Simulation summary

| formula | case | theory | remark | result |
|---|---|---|---|---|
| H-terminated Si(100)-(2×1) (one H per dimer atom) | C atom (in C2HF3O2; bonded to 3 F and C) of reacted CF3COOH (inserted into a surface Si-Si bond), areal coverage of 0.85 per square nanometer | r2SCAN ΔSCF on r2SCAN+rVV10 geometries | other products may be lower; less sure, as electrons probably drifted into a level that the hole pulls down | core-level C 1s binding energy (from the vacuum level of the adsorbate-free surface, calibrated to one measured line) 296.79 eV |
| bare Cu(111) | C atom (bonded to 2 H and O, and to Cu of the surface) of intact adsorbed HCHO, coverage 1.14 per nm² | RPBE ΔSCF on r2SCAN+rVV10 geometries | - | core-level C 1s binding energy (from the Fermi level, calibrated to one measured line) 284.28 eV |
| bare Co(0001) | C atom (bonded to H and 2 C, and to Co of the surface; C-C 1.42 to 1.44 Å, C-surface Co 2.04 Å; one of 3 alike) of intact adsorbed aniline, coverage 1.19 per nm² | r2SCAN ΔSCF on r2SCAN+rVV10 geometries | its lab check passed, but had no case like this | core-level C 1s binding energy (from the Fermi level, calibrated to one measured line) 284.47 eV |
| clean C54 TiSi$_{2}$(001) surface | C atom (bonded to 3 H and Pt; one of 2 alike) of intact adsorbed Pt(MeCp)Me3, areal coverage of 0.64 per square nanometer | RPBE ΔSCF on r2SCAN+rVV10 geometries | its lab check passed, but had no case like this; the thin slab distorts; the surface is metastable, as it has a lower form; partly dissociated, with a bond stretched by over 18%; at best metastable, as a reacted form is lower | core-level C 1s binding energy (from the Fermi level, calibrated to one measured line) 283.28 eV |
| gaseous tris(cyclopentadienyl)yttrium (YCp3) | C atom (bonded to H, 2 C and Y; one of 15 alike), isolated molecule | r2SCAN ΔSCF on r2SCAN+rVV10 geometries | its lab check passed, but lacked some of these elements | core-level C 1s binding energy (from the vacuum level, calibrated to one measured line) 289.63 eV; core-level C 1s binding-energy shift (relative to C bonded to 4 H in gaseous CH4) -1.21 eV; initial-state part of the C 1s shift (relative to C bonded to 4 H in gaseous CH4) 0.48 eV; final-state (screening) part of the C 1s shift (relative to C bonded to 4 H in gaseous CH4) -1.69 eV |
| uncovered (111) face of iridium | C atom (bonded to 3 H and N; one of 8 alike) of intact adsorbed Zr(NMe2)4, areal coverage of 0.98 per square nanometer | RPBE ΔSCF on r2SCAN+rVV10 geometries | its lab check passed, but had no case like this | core-level C 1s binding energy (from the Fermi level, calibrated to one measured line) 284.66 eV |
| amorphous SiO2 with 4.1 F per nm² | C atom (bonded to H, N and C; one of 2 alike) of intact adsorbed pyridine, coverage 0.69 per nm² | HSE06 ΔSCF on r2SCAN+rVV10 geometries | its lab check passed, but had no case like this; one small patch, and a learned potential made the glass; the surface is metastable, as it has a lower form | core-level C 1s binding energy (from the vacuum level of the adsorbate-free surface, calibrated to one measured line) 292.31 eV |
| amorphous HfO2 with 6.7 OH per nm² | C atom (bonded to 2 H, C and Ga; one of 3 alike) of intact adsorbed GaEt3, coverage 0.84 per nm² | PBEsol ΔSCF on r2SCAN+rVV10 geometries | its lab check passed, but had no case like this; one small patch, and a learned potential made the glass | core-level C 1s binding energy (from the vacuum level of the adsorbate-free surface, calibrated to one measured line) 287.56 eV |
| hydroxylated m-ZrO$_{2}$(-111) slab with 4.5 bridge-bonded OH per nm² of surface | C atom (in C6H17N2OZr; bonded to 2 H, N and C; one of 2 alike) of the adsorbed product of the step O-Zr(NEtMe)3* + H2O → O-Zr(NEtMe)2(OH)* + HNEtMe (earlier: Zr(NEtMe)4 binds at O-H and loses NEtMe as HNEtMe), areal coverage of 0.75 per square nanometer | r2SCAN ΔSCF on r2SCAN+rVV10 geometries | its lab check passed, but had no case like this; the product may have lower forms | core-level C 1s binding energy (from the vacuum level of the adsorbate-free surface, calibrated to one measured line) 290.48 eV |
| gaseous dimethoxydimethylsilane (SiMe2(OMe)2) | C atom (bonded to 3 H and Si; one of 2 alike), isolated molecule | HSE06 ΔSCF on r2SCAN+rVV10 geometries | - | core-level C 1s binding energy (from the vacuum level, calibrated to one measured line) 289.94 eV; core-level C 1s binding-energy shift (relative to C bonded to 4 H in gaseous CH4) -0.90 eV |
| bare Rh(111) | C atom (bonded to H, 2 C and Mg; one of 5 alike) of intact adsorbed MgCp2, coverage 1.01 per nm² | RPBE ΔSCF on r2SCAN+rVV10 geometries | its lab check passed, but had no case like this; partly dissociated, with a bond stretched by over 18%; at best metastable, as a reacted form is lower; a charge-transfer final state, so the main line may lie higher | core-level C 1s binding energy (from the Fermi level, calibrated to one measured line) 284.32 eV |
| clean (0001) face of Al$_{2}$O$_{3}$ in the alpha phase | C atom (bonded to 3 H and C; one of 2 alike) of intact adsorbed iPrOH, areal coverage of 0.73 per square nanometer | PBEsol ΔSCF on r2SCAN+rVV10 geometries | - | core-level C 1s binding energy (from the vacuum level of the adsorbate-free surface, calibrated to one measured line) 290.40 eV |
| Ru(0001)-p(2×2)-O (θ = 1/4, hcp sites) | C atom (in C14H17Ru; bonded to H, 2 C and Ru; one of 7 alike) of the adsorbed product of the step Ru(EtCp)2 → C14H17Ru* + H* (Ru(EtCp)2 dissociates at a C-H bond of an ethyl's CH3), areal coverage of 0.99 per square nanometer | PBEsol ΔSCF on r2SCAN+rVV10 geometries | its lab check passed, but had no case like this; the product may have lower forms | core-level C 1s binding energy (from the Fermi level, calibrated to one measured line) 284.41 eV |
| CoSi$_{2}$(111) without adsorbates, its outer trilayer consisting of one Co plane between two Si planes | C atom (in CH3; bonded to 3 H, and to Si of the surface; one of 2 alike) of reacted AlMe3 (split into CH3Al (on Co and Si) and 2 × CH3 (on Si)), areal coverage of 0.91 per square nanometer | RPBE ΔSCF on r2SCAN+rVV10 geometries | its lab check passed, but had no case like this; other products may be lower | core-level C 1s binding energy (from the Fermi level, calibrated to one measured line) 283.42 eV |
| gaseous bis(acetylacetonato)zinc (Zn(acac)2) | C atom (bonded to H and 2 C; one of 2 alike), one molecule in free space | RPBE ΔSCF on r2SCAN+rVV10 geometries | its lab check passed, but lacked some of these elements | core-level C 1s binding energy (from the vacuum level, calibrated to one measured line) 289.54 eV; core-level C 1s binding-energy shift (relative to C bonded to 4 H in gaseous CH4) -1.30 eV |
| gaseous isopropoxodimethylindium (InMe2(OiPr)) | C atom (bonded to 3 H and C; one of 2 alike), one molecule in free space | HSE06 ΔSCF on r2SCAN+rVV10 geometries | its lab check passed, but lacked some of these elements | core-level C 1s binding energy (from the vacuum level, calibrated to one measured line) 289.87 eV; core-level C 1s binding-energy shift (relative to C bonded to 4 H in gaseous CH4) -0.97 eV |